Simulation summary

1. Co2Pb3 (P-3m1, No. 164): GAM (remark: doubtful: it relaxed to a cell whose proportions differ from the given one's by over 8%) total magnetic moment per atom 0.53 Bohr magnetons per atom
2. Y5ScFe2O2 (Amm2, No. 38): r²SCAN total magnetic moment per atom 0.21 Bohr magnetons per atom
3. MnPd (P4/mmm, No. 123), +2% biaxial strain in the (001) plane: HSE (remark: not the ground state) total magnetic moment per atom 2.36 Bohr magnetons per atom
4. ZrNi7 (P-6m2, No. 187): AM05+SOC total magnetic moment per atom 0.15 Bohr magnetons per atom